First-principles data

tetragonal SrNi$_{2}$Ga$_{2}$ (space group I4/mmm), on the lattice of SrNi2Si2 by LDA → density of states N(E) averaged over approximately E$_{F}$ ± 0.2 eV 0.700 states/eV per atom
orthorhombic Zn$_{2}$GaGe (space group Pmma) by PBEsol → density of states N(E) averaged over approximately E$_{F}$ ± 0.2 eV 0.334 states/eV per atom
hexagonal Hf$_{4}$GaGeB$_{2}$ (space group P$\bar{6}$m2), on the lattice of Hf4GaGeC2 by r2SCAN → density of states N(E) averaged over approximately E$_{F}$ ± 0.2 eV 0.444 states/eV per atom, G$_{H}$ 93.14 GPa, VRH-averaged elastic modulus E 235.6 GPa, elastic stiffness coefficient c$_{11}$ 281.3 GPa, elastic stiffness coefficient c$_{12}$ 110.3 GPa, elastic stiffness coefficient c$_{13}$ 113.5 GPa
WAs (space group Pnma), +1% biaxial strain in the (001) plane by PBEsol → density of states N(E) averaged over approximately E$_{F}$ ± 0.2 eV 0.452 states/eV per atom, energy relative to the unstrained structure 2.468 meV/atom, ⟨σ$_{∥}$⟩ (tension positive) 2.364 GPa
cubic HfRu$_{3}$C (space group Pm$\bar{3}$m), -0.8% biaxial strain in the (110) plane by r2SCAN → density of states N(E) averaged over approximately E$_{F}$ ± 0.2 eV 0.265 states/eV per atom, energy relative to the unstrained structure 3.151 meV/atom, ⟨σ$_{∥}$⟩ (tension positive) -4.676 GPa
cubic NbNi$_{2}$ (space group Fd$\bar{3}$m) by r2SCAN → density of states N(E) averaged over approximately E$_{F}$ ± 0.2 eV 1.661 states/eV per atom
Bi-IV, -2.25% biaxial strain in the (010) plane, other dimensions held by HSE06 → density of states N(E) averaged over approximately E$_{F}$ ± 0.2 eV 0.424 states/eV per atom, energy relative to the unstrained structure 12.69 meV/atom, ⟨σ$_{∥}$⟩ (tension positive) -3.060 GPa
anti-rutile Ti$_{2}$N, -4.5% uniaxial strain along [001] by HSE06 → density of states N(E) averaged over approximately E$_{F}$ ± 0.2 eV 0.326 states/eV per atom, energy relative to the unstrained structure 37.97 meV/atom, stress along the uniaxial loading direction (positive for tension) -23.25 GPa
cubic MoMnFeGa (space group F$\bar{4}$3m) by PBEsol → density of states N(E) averaged over approximately E$_{F}$ ± 0.2 eV 0.316 states/eV per atom, mean magnitude of the group velocity on the Fermi surface 2.618 10⁵ m/s, G$_{H}$ 116.0 GPa, VRH-averaged elastic modulus E 302.5 GPa, elastic stiffness coefficient c$_{11}$ 394.3 GPa, elastic stiffness coefficient c$_{12}$ 189.2 GPa
monoclinic NbSn$_{2}$S$_{6}$ (space group C2/m), -1.5% uniaxial strain along [001] by SOGGA → density of states N(E) averaged over approximately E$_{F}$ ± 0.2 eV 0.225 states/eV per atom
trigonal ZrTiSnSe$_{6}$ (space group P3m1) by rev-vdW-DF2 → density of states N(E) averaged over approximately E$_{F}$ ± 0.2 eV 0.171 states/eV per atom
cubic UCo$_{2}$ (space group Fd$\bar{3}$m) by PBEsol → density of states N(E) averaged over approximately E$_{F}$ ± 0.2 eV 1.508 states/eV per atom, near-E$_{F}$ spin polarization 24.76 %, maximum atom-resolved spin moment 0.764 Bohr magnetons
tetragonal Pd$_{5}$Ag$_{2}$S (space group I4mm) by PBEsol → density of states N(E) averaged over approximately E$_{F}$ ± 0.2 eV 0.401 states/eV per atom, G$_{H}$ 37.12 GPa, VRH-averaged elastic modulus E 102.4 GPa, elastic stiffness coefficient c$_{11}$ 159.0 GPa, elastic stiffness coefficient c$_{12}$ 136.9 GPa, elastic stiffness coefficient c$_{13}$ 110.8 GPa
monoclinic PdAu$_{2}$ (space group C2/m), -2.4% uniaxial strain along [010] by TM → density of states N(E) averaged over approximately E$_{F}$ ± 0.2 eV 0.363 states/eV per atom
tetragonal FeNi$_{4}$ (space group I4/m) by LDA → density of states N(E) averaged over approximately E$_{F}$ ± 0.2 eV 1.245 states/eV per atom, near-E$_{F}$ spin polarization -69.98 %, G$_{H}$ 113.1 GPa, VRH-averaged elastic modulus E 294.8 GPa, maximum atom-resolved spin moment 2.558 Bohr magnetons, MAE (positive for easy axis) 0.010 meV/atom
cubic Ag$_{3}$Sn (space group Fm$\bar{3}$m) by r2SCAN → density of states N(E) averaged over approximately E$_{F}$ ± 0.2 eV 0.219 states/eV per atom, mean magnitude of the group velocity on the Fermi surface 12.11 10⁵ m/s, elastic stiffness coefficient c$_{11}$ 84.03 GPa, elastic stiffness coefficient c$_{12}$ 88.14 GPa, elastic stiffness coefficient c$_{44}$ 44.10 GPa
monoclinic ScCrW$_{4}$ (space group Cm), at 1.5 GPa by HSE06 → density of states N(E) averaged over approximately E$_{F}$ ± 0.2 eV 0.541 states/eV per atom
La2Ni4Al3Si (space group P-4m2), on the lattice of La2Pd4Al3Si by r2SCAN (remark: doubtful) → density of states N(E) averaged over approximately E$_{F}$ ± 0.2 eV 0.709 states/eV per atom
rhombohedral AgInSe$_{2}$ (space group R$\bar{3}$m), -1% uniaxial strain along [11-20] by r2SCAN (remark: doubtful: the cell may not be fully relaxed) → density of states N(E) averaged over approximately E$_{F}$ ± 0.2 eV 0.225 states/eV per atom
hexagonal Hf$_{3}$S (space group P6$_{3}$22) by mBEEF → density of states N(E) averaged over approximately E$_{F}$ ± 0.2 eV 0.511 states/eV per atom
tetragonal CrMg$_{3}$ (space group I4/mmm) by HISS → density of states N(E) averaged over approximately E$_{F}$ ± 0.2 eV 0.334 states/eV per atom, near-E$_{F}$ spin polarization -13.50 %, maximum atom-resolved spin moment 4.463 Bohr magnetons
Pt2Ni3In4 (space group P3m1) by r2SCAN → density of states N(E) averaged over approximately E$_{F}$ ± 0.2 eV 0.459 states/eV per atom, G$_{H}$ 38.10 GPa, VRH-averaged elastic modulus E 103.7 GPa, elastic stiffness coefficient c$_{11}$ 163.6 GPa, elastic stiffness coefficient c$_{12}$ 110.9 GPa, elastic stiffness coefficient c$_{13}$ 88.08 GPa
tetragonal TiW$_{2}$Mn (space group P4/nmm), +2.4% biaxial strain in the (001) plane, other dimensions held by r2SCAN → density of states N(E) averaged over approximately E$_{F}$ ± 0.2 eV 0.537 states/eV per atom, energy relative to the unstrained structure 28.97 meV/atom, ⟨σ$_{∥}$⟩ (tension positive) 12.84 GPa
rhombohedral La$_{2}$Co$_{2}$Sn (space group R$\bar{3}$m) by HSE06 → density of states N(E) averaged over approximately E$_{F}$ ± 0.2 eV 0.621 states/eV per atom
tetragonal Hf$_{4}$WN$_{4}$ (space group I4/m), +3.6% biaxial strain in the (100) plane, other dimensions held by PBEsol → density of states N(E) averaged over approximately E$_{F}$ ± 0.2 eV 0.219 states/eV per atom, energy relative to the unstrained structure 57.08 meV/atom, ⟨σ$_{∥}$⟩ (tension positive) 19.31 GPa
C54 TiGe$_{2}$ (space group Fddd), +3% uniaxial strain along [100] by r2SCAN-L → density of states N(E) averaged over approximately E$_{F}$ ± 0.2 eV 0.358 states/eV per atom
In2Al3N4P (space group I-4m2) by TM → density of states N(E) averaged over approximately E$_{F}$ ± 0.2 eV 0.061 states/eV per atom
tetragonal BaCdBiCl (space group P4/nmm) by optB86b-vdW → density of states N(E) averaged over approximately E$_{F}$ ± 0.2 eV 0.066 states/eV per atom
tetragonal Sc$_{2}$FeAl$_{4}$Ga$_{2}$ (space group I4/mmm), on the lattice of Sc2FeAl4Si2 by HSEsol → density of states N(E) averaged over approximately E$_{F}$ ± 0.2 eV 0.319 states/eV per atom
Ti2CoAl3 (space group Cmmm) by r2SCAN → density of states N(E) averaged over approximately E$_{F}$ ± 0.2 eV 0.551 states/eV per atom, near-E$_{F}$ spin polarization -19.75 %, maximum atom-resolved spin moment 1.689 Bohr magnetons
monoclinic AgAu$_{3}$Sn (space group C2/c) by PBEsol → density of states N(E) averaged over approximately E$_{F}$ ± 0.2 eV 0.286 states/eV per atom
hexagonal Ta$_{4}$InSnC$_{2}$ (space group P$\bar{6}$m2) by HSEsol → density of states N(E) averaged over approximately E$_{F}$ ± 0.2 eV 0.341 states/eV per atom, G$_{H}$ 108.3 GPa, VRH-averaged elastic modulus E 275.7 GPa, elastic stiffness coefficient c$_{11}$ 332.2 GPa, elastic stiffness coefficient c$_{12}$ 107.0 GPa, elastic stiffness coefficient c$_{13}$ 154.5 GPa